Task: estimate the rev-vdW-DF2 result for the band of the O-H stretch of hydrogen-bonded OH bonded to Si (mixed with the O-H stretch of weakly hydrogen-bonded OH bonded to Hf and Si; the lower in wavenumber of 2 such; one mode per cell) at the reacting site after the step O-HfCl3* + HCOOH → O-HfCl2(O2CH)* + HCl (earlier: HfCl4 binds at O-H and loses Cl as HCl) on α-cristobalite SiO2(101) with 4.9 single silanols per nm² (1.6 nm² cell) (remark: such values missed their lab check in r2SCAN+rVV10; the product may have lower forms).
Answer: band position (harmonic approximation) 3455 1/cm